crystal	symmetry	method	directionally averaged hole effective mass (harmonic mean) [m₀]	highest phonon frequency at q = 0 for the cell used in the calculation [cm⁻¹]
BePbCd2S4	I-42m	r²SCAN	0.508	480.6